{"compound": "SnHf₂SiO₈", "space_group": "Cmm2, #35", "method": "r2SCAN+rVV10", "electron effective mass m* [m0]": 0.64}
{"compound": "CrMoN₂", "space_group": "Cc, #9", "method": "DFT (r2SCAN)", "remark": "doubtful", "computed energy gap [eV]": 0.00}